crystal	system	theory	remark	isotropic ¹H hyperfine coupling [MHz]	principal ¹H hyperfine value (smallest in size) [MHz]	principal ¹H hyperfine value (middle in size) [MHz]	principal ¹H hyperfine value (largest in size) [MHz]
a-InGaZnO₄ cooled at a rate of 270 × 10¹² K/s	H atom (neighbours Ga at 1.59 Å (which has 4 O), Ga at 1.74 Å (3 O); nearest O at 2.39 and 2.49 Å) at an O vacancy holding one H (charge 0; as H on metal; the missing O was bonded to 1 In and 2 Ga; nearest metals Ga at 1.7 Å, Ga at 1.7 Å, Zn at 2.9 Å, In at 3.4 Å and Zn at 3.5 Å)	r2SCAN	not checked against measurements; a learned potential made the glass; this form is never the stable one in HSE06	3.2	2.2	2.6	4.7